Computed values

Br-doped SnO<sub>2</sub> (P42/mnm, 3.12% of O sites substituted, 1.7×10²¹ cm⁻³), periodic array of neutral dopants, at the undoped r2SCAN lattice, site symmetry m, no spin-orbit coupling / HSE06 on r²SCAN geometries (remark: not checked against measurements; another form is close in energy, and other methods may prefer it) / penetration of the Fermi level into the rigid conduction band of the undoped host filled with as many electrons 1.620 eV / density of states at the Fermi energy for a rigid-band model of the pristine host with equal electron density 2.1e+21 per eV per cm³
rhodium silicide RhSi (space group Pnma, no. 62), (111) face, outer planes as cut: Si/Rh/Si2/Rh at depths of 0.0/0.2/0.3/0.4 Å, axes: 5.6 × 3.1 × 6.4 Å / rev-vdW-DF2 (remark: not checked against measurements) / surface energy σ (at mid-range chemical potentials) 1.9 J m⁻² / surface energy σ (Si-poor limit) 2.1 J m⁻² / surface energy σ (Si-rich limit) 1.7 J m⁻²
H at an interstitial site in amorphous In-Ga-Zn oxide (In:Ga:Zn = 4:1:1 at. ratio), Zn–H–In bridge in charge state -1, Zn–H 1.56 Å, H–In 2.35 Å, min. H···O separation 2.66 Å / r²SCAN (remark: a learned potential made the glass; this method's wavenumbers just missed their lab check) / ω<sub>max</sub> of H (harmonic) 1769 cm-1 / net Bader charge of H -0.42 e
CCN* → C2* + N* on the Si-terminated tetragonal MoSi<sub>2</sub>(112) surface / harmonic transition-state theory on r²SCAN+rVV10//rev-vdW-DF2 (remark: the same calculation in rev-vdW-DF2 missed its lab check on barriers; a much lower path may exist) / log10(k<sub>1</sub>/s⁻¹), forward step, T = 200 °C -6.6 / log10(k<sub>1</sub>/s⁻¹), forward step, T = 300 °C -3.2 / log10(k<sub>1</sub>/s⁻¹), forward step, T = 400 °C -0.8
molybdenum nitride Mo<sub>2</sub>N (space group I4<sub>1</sub>/amd, no. 141), point defect Si<sub>Mo</sub> / RPBE on r²SCAN geometries (remark: not checked against measurements; the host's order may not be its lowest; the perfect host can distort, which makes this less sure; the ideal crystal is unstable in this method; may not be converged with the cell's size) / Si impurity formation energy, referenced to bulk Si and bulk Mo 0.47 eV
La–Gd co-doped polar o-phase HfO<sub>2</sub> (Pca2_1) with La on 6.25% and Gd on 6.25% of cation sites, compensated by vacancies on 3.12% of O sites, cell relaxed to zero stress, single Hf<sub>28</sub>La<sub>2</sub>Gd<sub>2</sub>O<sub>62</sub> SQS, all units switched together through Pbcm, oxygen penetrating the cation planes / LDA (remark: the same calculation in r2SCAN+rVV10 missed its lab check; real films switch at far lower fields) / intrinsic E<sub>c</sub> from the steepest slope of the path (forward) 27.1 MV/cm / E<sub>c</sub> (intrinsic, max. path slope, backward) 17.0 MV/cm
gaseous BH2(iPr), name: isopropylborane / binary-encounter-Bethe (BEB) theory on Hartree-Fock orbitals with an ωB97M-V threshold (remark: not checked against measurements) / Maxwellian EII rate coefficient at kT_e = 2 eV 1.5e-16 m³/s / Maxwellian EII rate coefficient at kT_e = 3 eV 1.5e-15 m³/s / Maxwellian EII rate coefficient at kT_e = 5 eV 1.2e-14 m³/s / Maxwellian EII rate coefficient at kT_e = 10 eV 6.9e-14 m³/s
CoSi(100) slab with one Ni atom substituted at the Si site 3.0 Å below its Co/Si-terminated surface / rev-vdW-DF2 (remark: this method missed its lab check on pure metals) / segregation energy relative to the equivalent site 4.4 Å below the surface (negative if this site is favored) 0.00 eV
amorphous SiO2 with 4.1 OH per nm², reaction O-[C5H13O2Si]* + Mo(NtBu)2(NMe2)2 → O-Mo(NtBu)2(NMe2)* + [C5H13O2Si]NMe2 (Mo(NtBu)2(NMe2)2 = bis(tert-butylimido)bis(dimethylamido)molybdenum) at a full inhibitor layer of trimethoxy(propyl)silane (bound by Si(nPr)(OMe)3 + H* → SiC5H13O2* + CH4O; 2.8 per nm²), less one molecule per cell,, 1.45 nm² cell / optB88-vdW//r²SCAN+rVV10 (remark: not checked against measurements; one patch of a glass that a learned potential made; the slab has a lower form) / reaction energy from the separated reactants to the adsorbed products 0.59 eV
the gas-phase dissociative electron attachment e⁻ + PO(OH) → PO⁻ + OH / CCSD(T)//ωB97X-D3(BJ) (remark: not checked against measurements) / thermochemical threshold at 0 K 3.66 eV
gas-phase ligand exchange Ni(CH2CHCH2)Cp + AlH3 → NiH(CH2CHCH2) + AlH2Cp / PBE0-D3(BJ)//ωB97X-D3(BJ) (remark: not checked against measurements) / H(products) − H(reactants) at 298 K 109.0 kJ/mol
Ni<sub>2</sub>Al<sub>3</sub> intermetallic (space group P-3m1, no. 164), H trapped at a vacancy of Al, lowest-energy V_Al site, H neighbors: 1 Ni, incl. E<sub>f</sub>(V_Al), μ_H from H<sub>2</sub>(g), μ_Al from pure Al / PBEsol on rescaled r²SCAN geometries (remark: not checked against measurements) / solution energy E<sub>sol</sub> excluding zero-point energy 2.57 eV / energy of dissolution (r2SCAN ZPVE included) 2.59 eV
N_Se in free-standing monolayer 1T-SnSe<sub>2</sub> / dielectric-dependent range-separated hybrid r²SCAN (remark: the defect holds the carrier little better than the perfect sheet does; such values missed their lab check) / (2+/+) thermodynamic transition level above the valence band edge 0.03 eV / (2+/+) thermodynamic transition level below the conduction band edge 2.33 eV / vacuum-aligned ε(+2/+1) -7.02 eV
Al<sub>2</sub>Lu intermetallic (space group Fd-3m, no. 227), 0.2 at% Lu above stoichiometry / r²SCAN + transition-state theory with r²SCAN vibrations (remark: this method missed its lab check on diffusion in compounds; a lower path may exist) / E<sub>a</sub> of the net-transport (non-tracer) diffusivity of Al at 300 °C 1.98 eV / base-10 logarithm of the net-transport diffusion coefficient of aluminum, as distinct from its tracer value, in cm²/s at 100 °C -29.0 / base-10 logarithm of the net-transport diffusion coefficient of aluminum, as distinct from its tracer value, in cm²/s at 300 °C -19.7 / base-10 logarithm of the net-transport diffusion coefficient of aluminum, as distinct from its tracer value, in cm²/s at 400 °C -17.1 / pre-exponential term D<sub>0</sub> of Al diffusion (net transport, not tracer) 0.005 cm²/s / diffusion activation volume of Al, net mass transport rather than tracer 0.67 atomic volumes
H<sub>2</sub>* dissociation to 2 H* on Ni(111) / RPBE//rev-vdW-DF2 (remark: not checked against measurements) / reaction energy E<sub>rxn</sub>, non-interacting separate adsorbates -0.76 eV
gas-phase oxidative addition Ru(acac)2(CO) + HCl → RuH(acac)2Cl(CO), acac: acetylacetonate / ωB97X-D3(BJ) / activation entropy at 298 K and 1 bar relative to the separated reactants on the singlet surface -151.3 J/(mol K) / ZPE contribution to ΔH‡ relative to the separated reactants on the singlet surface 6.5 kJ/mol
ZrAu<sub>3</sub> intermetallic (space group Pmmn, no. 59), with lattice parameters ordered a < b / LAK (remark: not checked against measurements) / ballistic-limit conductance per cross-sectional area, current crossing the (001) plane 0.410 ×10¹⁵ S/m² / ballistic-limit conductance per cross-sectional area, current crossing the (100) plane 0.480 ×10¹⁵ S/m² / ballistic-limit conductance per cross-sectional area, current crossing the (010) plane 0.702 ×10¹⁵ S/m² / ballistic-limit conductance per cross-sectional area, current crossing the (110) plane 0.547 ×10¹⁵ S/m² / ballistic-limit conductance per cross-sectional area, current crossing the (101) plane 0.474 ×10¹⁵ S/m² / ballistic-limit conductance per cross-sectional area, current crossing the (011) plane 0.553 ×10¹⁵ S/m²
clean (010) face of orthorhombic NiSi (Pnma, shortest axis b), surface Ni atom (bonded to H and 4 Si, and to Si of the adsorbate; 0.1 Å above the adsorbate-free surface's top heavy atom) beside reacted SiH3Cl (split into SiH3 (on Ni and Si) and Cl (on Si)), 0.89 nm⁻² coverage / r²SCAN on r²SCAN+rVV10 geometries (remark: the thin slab distorts; the surface is metastable, as it has a lower form; other products may be lower) / Bader effective charge of nickel in the ground state -0.40 e / final-state Bader charge of Ni, including the core-hole charge -0.02 e
one Ne atom on free-standing pristine monolayer 1T-HfS2, in its physisorption well / HSE06-D3(BJ) on r²SCAN+rVV10 geometries / calculated E<sub>gap</sub>(Γ) for a sheet supercell of 48 atoms 2.14 eV
gas-phase dissociative electron attachment e⁻ + GaCl3(OMe2) → GaCl2(OMe2) + Cl⁻ / B2GP-PLYP-D3(BJ)//ωB97X-D3(BJ) (remark: not checked against measurements) / thermochemical threshold at 0 K 0.93 eV
1:1 complex formation in water (MoO(OH)<sub>3</sub>(H<sub>2</sub>O) + NH<sub>3</sub> ⇄ MoO(NH<sub>3</sub>)(OH)<sub>3</sub>(H<sub>2</sub>O)) / r²SCAN-D4/SMD//B3LYP-D4 with 12 explicit outer waters (remark: not checked against measurements, and ωB97M-V/SMD's mean absolute error on binding constants is 1.8 log units) / log K<sub>eq</sub> at 25 °C 2.6
corundum (Al<sub>2</sub>O<sub>3</sub>), N<sub>O</sub>-C<sub>Al</sub> associate, charge -2, atom: Al with 5 O at 1.77 to 2.06 Å and 1 N at 2.10 Å, 2.1 Å from the defect / PBEsol ΔSCF on r²SCAN geometries (remark: such values missed their lab check, which had only other elements) / Al 2p binding energy shift with respect to the pristine bulk -0.65 eV
wurtzite AlN (space group P6<sub>3</sub>mc, no. 186), point defect Si<sub>N</sub>, total spin moment of 1 μB in the 0 charge state and 0 μB in the -1 charge state / r²SCAN / offset ΔQ of the potential energy curve minima for charge states 0 and -1 1.41 amu^½ Å / maximum atomic displacement between charge states 0 and -1 0.13 Å
Cl-covered Si(001)-2×1, neutral Pb atom on Si's site, 2.36 nm² surface cell / RPBE//r²SCAN+rVV10 (remark: r2SCAN+rVV10 missed its lab check) / E(top layer) − E(layer 9) -0.16 eV / energy change on moving the atom from the ninth to the second layer -0.19 eV / layer-9-to-layer-3 segregation energy, inter-row position, negative values favour segregation -0.24 eV / energy change on moving the atom from the ninth to the third layer, beneath a dimer row 0.03 eV / E(layer 4, between dimer rows) − E(layer 9) -0.23 eV / ΔE<sub>seg</sub> (L9 → L4, sub-dimer-row site), <0 favourable 0.14 eV
perovskite SrTiO3 with 1 Bi for Sr and 1 Li for Sr in 8 formula units, lowest arrangement found, stress-free, space group P4mm, pseudocubic axes a ≤ b ≤ c / PBEsol on r²SCAN+rVV10 geometries (remark: not checked against measurements) / average BEC of Sr along a 2.60 e / bb component of the Born effective charge tensor averaged over Sr sites 2.60 e / mean Sr Born charge Z* parallel to the c axis 2.55 e / average BEC of Bi along a 4.49 e / bb component of the Born effective charge tensor averaged over Bi sites 4.49 e / mean Bi Born charge Z* parallel to the c axis 3.88 e
gaseous RuCpEt⁻, doublet, anion of: (cyclopentadienyl)(ethyl)ruthenium / PBE0-D3(BJ)//ωB97X-D3(BJ) / quartet–doublet electronic energy gap (E<sub>Q</sub> − E<sub>D</sub>) 0.56 eV
zircon-type HfSiO<sub>4</sub>, point defect H<sub>i</sub>, total spin moment of 0 μB in the +1 charge state and 1 μB in the 0 charge state / HISS (remark: one charge is never the lowest (negative U); the carrier changes its orbital on the way; one vibration describes it poorly; from an extrapolated curve; such barriers missed their lab check, and real ones can be far lower) / classical activation energy for electron capture at charge +1, from the CC diagram 0.64 eV
clean Si-Co-Si trilayer-terminated CoSi<sub>2</sub>(111), Cl atom (bonded to In, and to Si of the surface; one of 2 alike) of intact adsorbed InCl3, 0.91 nm⁻² coverage / r²SCAN+rVV10 (remark: at best metastable, as a reacted form is lower) / internuclear distance of the chlorine-indium bond 2.70 Å / Cl–Si bond length to the surface 2.22 Å / height along the surface normal, measured from the adsorbate-free slab's topmost heavy atom 2.2 Å
gas-phase dissociative electron attachment e⁻ + TaMe3 → TaMe2 + CH3⁻ / ωB97M-V//ωB97X-D3(BJ) (remark: not checked against measurements; a ground state's spin is unsure; spin-contaminated) / thermochemical threshold at 0 K 3.06 eV
dissociation of adsorbed CH<sub>3</sub>C(CH)(CH<sub>3</sub>)NH<sub>2</sub> into adsorbed CH<sub>3</sub>C(C)(CH<sub>3</sub>)NH<sub>2</sub> and H on Rh(111) / RPBE//rev-vdW-DF2 (remark: not checked against measurements) / reaction energy E<sub>rxn</sub>, non-interacting separate adsorbates -0.22 eV
non-polar Pbcn phase of Hf<sub>0.5</sub>Zr<sub>0.5</sub>O<sub>2</sub> with 6.25% of the cations replaced by Ti, epitaxially strained to the (001) plane of the polar phase at 0% biaxial strain, in its own lowest-energy orientation, single Hf<sub>15</sub>Zr<sub>15</sub>Ti<sub>2</sub>O<sub>64</sub> SQS / r²SCAN+rVV10 / average AIM (Bader) charge of Ti 2.38 e / average AIM (Bader) charge of Hf 2.74 e / average AIM (Bader) charge of Zr 2.71 e / average AIM (Bader) charge of O -1.35 e
amorphous InGaZnO4 of low density (5.24 g/cm³), Ga atom (bonded to 5 O; 3.86 Å from the defect) at an O vacancy (charge 0; the missing O was bonded to 1 Ga and 2 Zn; nearest metals Zn at 1.4 Å, Zn at 1.6 Å, Ga at 1.6 Å, Zn at 3.5 Å and Ga at 3.6 Å) / LAK on r²SCAN geometries (remark: such values missed their lab check; a learned potential made the glass; the sign means little, as η is near 1) / C_Q(⁷¹Ga) 8.5 MHz